rhombohedral antimony telluride (R-3m, #166), lithium at an interstitial site (Li_i) | hybrid DFT (HSE06) | distance from the Li atom to its nearest neighbour, Te (charge +1): 2.92 Å